formula & space group & case & method & IP [eV] \\
\hline
SrMg2P2(0001) surface & P-3m1 & Mg-terminated, with P beneath, from the bulk band edges & DFT (r2SCAN) & 3.99 \\
CuPt-ordered In0.5Ga0.5As(01-18) surface & R3m & As-terminated, with InGaAs beneath, from the bulk band edges & r2SCAN+rVV10 & 5.04 \\
RbSc3F10(001) surface & Pmma & terminated by half a layer of Sc, with Rb beneath, from the bulk band edges & DFT (r2SCAN) & 8.84 \\
IrSbS & Pca21 & (001) surface, ending in Sb over Ir, from the bulk band edges & DFT (r2SCAN) & 5.67 \\